When a Ga atom (bonded to 4 O; 3.79 Å from the defect) at an O vacancy (charge +2; the missing O was bonded to 2 Ga and 1 Zn; nearest metals Ga at 1.8 Å, Zn at 1.9 Å, Ga at 2.7 Å, In at 3.1 Å and Zn at 3.1 Å) in amorphous In-Ga-Zn-O (In:Ga:Zn = 1:3:6) is calculated with r2SCAN (remark: not checked against measurements; a learned potential made the glass; without the cell's charged background, about 0.2 eV higher per unit of positive charge; with the core hole its sign may differ), the Ga 1s XPS binding energy shift (initial-state approximation) referenced to the mean of all Ga sites in the defect-free film is 0.09 eV and the initial-state chemical shift of the Ga 1s XPS binding energy from the same atom's defect-free value is -0.17 eV.
When a Ga atom (bonded to 5 O; 3.26 Å from the defect) at an O vacancy with one H 5.5 Å away (charge +1; as H on metal; the missing O was bonded to 1 In and 2 Ga; the metals nearest to the vacant site are Ga at 1.8 Å, Ga at 2.1 Å, In at 2.3 Å, Ga at 2.8 Å and Ga at 3.3 Å) in amorphous In-Ga-Zn-O (In:Ga:Zn = 2:3:1) is calculated with r2SCAN (remark: not checked against measurements; a learned potential made the glass; without the cell's charged background, about 0.2 eV higher per unit of positive charge; with the core hole its sign may differ), the Ga 1s XPS binding energy shift (initial-state approximation) referenced to the mean of all Ga sites in the defect-free film is 0.24 eV and the initial-state chemical shift of the Ga 1s XPS binding energy from the same atom's defect-free value is -0.04 eV.
We ran r2SCAN on a Ga atom (bonded to 4 O; 3.84 Å from the defect) at an O vacancy (charge 0; the missing O was bonded to 1 In and 2 Ga; nearest metals Ga at 1.5 Å, Ga at 1.8 Å, In at 2.9 Å, In at 2.9 Å and Zn at 3.2 Å) in amorphous In-Ga-Zn-O (In:Ga:Zn = 1:2:1) (remark: not checked against measurements; a learned potential made the glass; with the core hole its sign may differ) and found that its Ga 1s XPS binding energy shift (initial-state approximation) referenced to the mean of all Ga sites in the defect-free film is 0.01 eV and its initial-state chemical shift of the Ga 1s XPS binding energy from the same atom's defect-free value is -0.04 eV.
When a Ga atom (bonded to 4 O; 3.73 Å from the defect) (the lower in shift of 2 such) at an O vacancy holding one H (charge -1; as H on metal; the missing O was bonded to 3 Ga; nearest metals Ga at 1.6 Å, Ga at 1.7 Å, Ga at 2.2 Å, Zn at 3.3 Å and Ga at 3.5 Å) in Ga-Zn-O in the amorphous phase (Ga:Zn at. ratio 2:1) is calculated with r2SCAN (remark: not checked against measurements; a learned potential made the glass; metals trap two of the electrons; without the cell's charged background, about 0.2 eV higher per unit of positive charge; with the core hole its sign may differ), the Ga 1s XPS binding energy shift (initial-state approximation) referenced to the mean of all Ga sites in the defect-free film is -0.14 eV and the initial-state chemical shift of the Ga 1s XPS binding energy from the same atom's defect-free value is -0.10 eV.